Computed values

Within MACE-MPA-0 (machine-learned potential), the (10-10) surface of Mn5Ni (P-62m) (3.7 Å film) (remark: doubtful) is found to have a γ_surf of 2.20 J m-2.
Within EAM (force field), the Co3 Ni8(100) surface (C2/m, #12) (thickness t = 7.5 Å) is found to have a γ_surf of 2.74 J m-2.
the Pt1 Si2 Ti2(100) surface (P4/mbm, #127) (thickness t = 15.4 Å) was studied in PBEsol, where its γ_surf equals 2.27 J m-2.
Within HSE06, the Br2 Li4 O1(100) surface (I4/mmm, #139) (thickness t = 9.7 Å) is found to have a γ_surf of 0.37 J m-2.
the Pt2 Ti1 Zn2(001) surface (C2/m, #12) (thickness t = 13.3 Å) was studied in r2SCAN, where its γ_surf equals 1.37 J m-2.
Within HSE06, the Fe1 Ni6(10-11) surface (R-3, #148) (thickness t = 12.3 Å) (remark: doubtful: it includes the strain energy of another functional's geometry) is found to have a γ_surf of 1.95 J m-2.
Within MEAM (force field), the (100) surface of Fe3Pt (I4/mmm) (3.7 Å film) is found to have a γ_surf of 2.60 J m-2.
Within N12, the Ni2 Pd1 Si4(11-20) surface (R-3m, #166) (thickness t = 9.1 Å) (remark: doubtful: it includes the strain energy of another functional's geometry) is found to have a γ_surf of 1.55 J m-2.
the Cd1 Mg1 O6 Zn4(100) surface (C2/m, #12) (thickness t = 13.0 Å) was studied in r2SCAN, where its γ_surf equals 1.03 J m-2.
Within r2SCAN, the Rh1 Ru4(10-10) surface (P-3m1, #164) (thickness t = 9.3 Å) is found to have a γ_surf of 3.05 J m-2.
the C1 O5 Sc5(100) surface (C2/m, #12) (thickness t = 9.4 Å) was studied in MACE-MPA-0 (machine-learned potential), where its γ_surf equals 2.08 J m-2.
the Al3 Cu1 Si2 Y3(10-10) surface (P-62m, #189) (thickness t = 5.9 Å) was studied in r2SCAN, where its γ_surf equals 1.27 J m-2.
the Al3 Ba1 Zn1(100) surface (I-4m2, #119) (thickness t = 13.4 Å) was studied in MS0 (remark: doubtful: it includes the strain energy of another functional's geometry), where its γ_surf equals 0.85 J m-2.
Within r2SCAN+D4, the O1 S2 Yb2(010) surface (P2_1/c, #14) (thickness t = 6.7 Å) (remark: doubtful: it includes the strain energy of another functional's geometry) is found to have a γ_surf of 1.36 J m-2.
Within MS1, the Ag3 Au4 Sn2(110) surface (C2/m, #12) (thickness t = 7.7 Å) (remark: doubtful: it includes the strain energy of another functional's geometry) is found to have a γ_surf of 0.74 J m-2.
the Ag2 Cl3 Rb1(010) surface (Immm, #71) (thickness t = 8.2 Å) was studied in HSE06, where its γ_surf equals 0.13 J m-2.
the Ga2 Rh2 Sr1(100) surface (P4/nmm, #129) (thickness t = 4.3 Å) was studied in PBEsol, where its γ_surf equals 1.15 J m-2.
the Ga1 K1 Se2(001) surface (C2/c, #15) (thickness t = 10.7 Å) was studied in r2SCAN+rVV10, where its γ_surf equals 0.43 J m-2.
the Ag1 Ca1 Ga4(110) surface (C2/m, #12) (thickness t = 5.1 Å) was studied in TM (remark: doubtful: it includes the strain energy of another functional's geometry), where its γ_surf equals 0.86 J m-2.
Within r2SCAN+D3(BJ)-ATM+SOC, the Ba1 Ca1 Ga1 Ir1(11-20) surface (R3m, #160) (thickness t = 4.3 Å) (remark: doubtful: it includes the strain energy of another functional's geometry) is found to have a γ_surf of 0.67 J m-2.
The (010) surface of Li2TlCl3 (Immm) (10.2 Å film) was studied in vdW-DF-C09, where its γ_surf equals 0.31 J m-2.
Within PET-MAD-S 1.6 (machine-learned potential), the Sb3 Sn1(10-11) surface (R-3m, #166) (thickness t = 12.3 Å) (remark: doubtful: the cells may differ in a second way, such as a distortion that only some of them made, so their differences needn't come from the stated change) is found to have a γ_surf of 0.33 J m-2.
Within PET-OMat-S (machine-learned potential), the B2 Ca1 Co2 N1(100) surface (I4/mmm, #139) (thickness t = 5.1 Å) is found to have a γ_surf of 1.88 J m-2.
the C1 N1 Ta2(110) surface (Cmc2_1, #36) (thickness t = 8.2 Å) was studied in HSE06 (remark: doubtful: it includes the strain energy of another functional's geometry), where its γ_surf equals 2.89 J m-2.